DFT results

| Crystal | Space group | System | Method | Remark | Specific surface energy [J m⁻²] | experimental value |
|---|---|---|---|---|---|---|
| HfTiGe2 | Amm2 | (010) surface, 7.6 Å film | r2SCAN+rVV10 | doubtful: it includes the strain energy of another functional's geometry | 1.88 | - |
| orthorhombic tellurium (Te) | Cmmm | (100)-oriented surface, d_slab = 4.5 Å | optB88-vdW | - | 0.54 | - |
| CsGaSe3 | P21/c | (010) surface, 19.2 Å film | vdW-DF-cx | doubtful: it includes the strain energy of another functional's geometry | 0.23 | - |
| (112̄0) rhombohedral RuIr surface | R3̄m | d_slab = 9.4 Å | PET-OMAD-S (machine-learned potential) | - | 3.26 | - |
| (110) monoclinic Nb₃Mo₄ surface | C2/m | d_slab = 9.2 Å | DFT-PBEsol | doubtful: it includes the strain energy of another functional's geometry | 3.33 | - |
| PtGe2 | Pnnm | (010) surface, 12.6 Å film | DFT-PBE | - | 1.02 | - |
| (001) cubic strontium disilicide surface | - | d_slab = 9.7 Å | DFT-PBE | doubtful: it includes the strain energy of another functional's geometry | 0.83 | - |
| (100) tetragonal SrCdSi₃ surface | I4mm | d_slab = 7.0 Å | DFT-PBE | - | 0.45 | - |
| (010) monoclinic TaNbP₂ surface | Pc | d_slab = 9.4 Å | optB88-vdW | doubtful: it includes the strain energy of another functional's geometry | 2.47 | - |
| (112̄0) rhombohedral CsLuS₂ surface | R3̄m | d_slab = 6.0 Å | DFT-PBE | - | 0.55 | - |
| beta-Si3N4 | P63/m | (0001) surface, 7.3 Å film | DFT (LDA) | doubtful: it includes the strain energy of another functional's geometry | 3.14 | Si3N4 (phase not stated): mean surface energy 1.8 J/m² (powder, clean, not oxidised) |
| (010) monoclinic InGa₄AlN₆ surface | Cm | d_slab = 4.9 Å | DFT-r2SCAN | - | 1.94 | - |
| NiAl2 | C2/m | (100) surface, 6.3 Å film | PET-OMat-S (machine-learned potential) | - | 1.39 | - |
| (100) triclinic HfWO₄ surface | P1̄ | d_slab = 15.0 Å | DFT-PBE | - | 1.64 | - |
| (100) tetragonal CoNi₂Si₆ surface | I4/mmm | d_slab = 7.6 Å | DFT-PBE | - | 1.36 | - |
| (0001) hcp palladium surface | P6₃/mmc | d_slab = 9.1 Å | DFT-PBEsol | - | 1.59 | Pd (fcc, Fm-3m): mean surface energy 2.1 J/m² |
| (110) orthorhombic TiWSi₄ surface | F222 | d_slab = 4.0 Å | MACE-MPA-0 (machine-learned potential) | - | 1.94 | - |
| (010) orthorhombic TiVO₄ surface | Cmmm | d_slab = 6.5 Å | BLYP | doubtful: it includes the strain energy of another functional's geometry | 0.12 | - |
| (111) cubic Cu₃Pt surface | Pm3̄m | d_slab = 6.4 Å | WC | doubtful: it includes the strain energy of another functional's geometry | 1.70 | - |
| (112̄0) trigonal InAl₂P₃ surface | P3m1 | d_slab = 4.0 Å | DFT-PBE | doubtful: it includes the strain energy of another functional's geometry | 0.63 | - |
| (010) orthorhombic NbRu₃Al₂ surface | Cmmm | d_slab = 12.7 Å | DFT-PBE | doubtful: it includes the strain energy of another functional's geometry | 2.12 | - |
| W2B | I4/mcm | (101) surface, 3.6 Å film | PET-MAD-S 1.6 (machine-learned potential) | - | 3.41 | - |
| (112̄0) trigonal CdPbSeTe surface | P3m1 | d_slab = 9.2 Å | LAK | doubtful: it includes the strain energy of another functional's geometry | 0.17 | - |
| Pb2O3 | P21/c | (010) surface, 5.8 Å film | DFT-r2SCAN | doubtful: it includes the strain energy of another functional's geometry | 0.60 | - |
| WMoSi4 | Pmmn | (010) surface, 3.9 Å film | PET-OMat-S (machine-learned potential) | - | 2.23 | - |
| (110) orthorhombic HfTiSi₄ surface | F222 | d_slab = 8.5 Å | PET-OMat-S (machine-learned potential) | - | 1.94 | - |
| (001) rocksalt sodium bromide surface | Fm3̄m | d_slab = 5.9 Å | DFT-PBE | doubtful: it includes the strain energy of another functional's geometry | 0.10 | surface energy 0.178 J/m² ((001) face, extrapolated to 0 K, cleavage or contact angle) |
| (110) orthorhombic CuSn₄ surface | Ccce | d_slab = 11.3 Å | DFT-PBEsol | doubtful: it includes the strain energy of another functional's geometry | 0.66 | - |
| (112̄0) trigonal Al₂NP surface | P3m1 | d_slab = 6.9 Å | PW91 | doubtful: it includes the strain energy of another functional's geometry | 0.44 | - |
| (110) tetragonal HfZr₂CN₂ surface | I4mm | d_slab = 4.6 Å | DFT (LDA) | doubtful: it includes the strain energy of another functional's geometry | 2.09 | - |
| (001) monoclinic ZrTiSi₄ surface | P2/c | d_slab = 6.4 Å | DFT-r2SCAN | - | 1.92 | - |
| Rh | Fm-3m | (111) surface, 11.1 Å film | SevenNet-l3i5 (machine-learned potential) | - | 1.58 | - |